- La3CuSnSe7 in P63, (10-10) surface: r2SCAN ionization energy 5.5 eV
- monoclinic TiCr₂Se₄ in C2/m: r2SCAN density 5.46 g/cm^3, decomposition energy (negative if stable) -3 meV/atom, cohesive energy per atom 4.12 eV per atom, DOS at the Fermi level 0.11 per eV per atom
- α-Pt₁₂Si₅(110) surface: r2SCAN surface energy 1.6 J m⁻²
- tetragonal RhMnPrSi₂ in I-4m2: r2SCAN mean atomic volume 17 Å³/atom
- tetragonal WGe₂ in I4/mmm: HSE06 computed band gap 0.0 eV
- LaZnPO in P4/nmm: HSE06, with r2SCAN's spin-orbit correction computed cell absorber Eg 1.45 eV; vs experiment: band gap = 1.5 eV (approximate)
- Heusler FeNi₂Si in Fm-3m: r2SCAN bulk modulus B 213 GPa
- MnPdGe in P-62m: r2SCAN heat of formation -0.4 eV per atom